Calculated properties

rearranged form of bare C54-TiSi2(001), after adsorbing 7.7 H per nm², surface unit cell of 1.57 nm² / r2SCAN+rVV10 (remark: a rebuilt layer, which a real surface needn't reach; from a provisional projection) / mean H-Ti ICOHP (added H bonded to 1 Si and 1 Ti) -1.46 eV / mean H-Ti bond order ICOBI (added H bonded to 1 Si and 1 Ti) 0.25 / mean H-Si ICOHP (added H bonded to 1 Si and 1 Ti) -4.14 eV / mean H-Si bond order ICOBI (added H bonded to 1 Si and 1 Ti) 0.54